r2SCAN+rVV10 predicts that a free-standing HfO₂ slab (parent phase: polar orthorhombic Pca21, orientation: (111), cation layers: 10) (polar axis c, with 4 H2O taken up on each face and 1 × (H⁺ taken off on the positive face and H⁺ added on the negative face) per 45 Å² cell) (remark: not checked against measurements) has a mean bond length of O bound to 3 cations (at the polarization's negative face) of 2.11 Å, a mean Bader charge of O bound to 3 cations (at the polarization's negative face) of -1.32 e, a mean bond length of O bound to 4 cations (at the polarization's negative face) of 2.16 Å, a mean Bader charge of O bound to 4 cations (at the polarization's negative face) of -1.33 e, a mean bond length of OH bound to 1 cation (at the polarization's negative face) of 2.16 Å and a mean Bader charge of OH bound to 1 cation (at the polarization's negative face) of -0.69 e.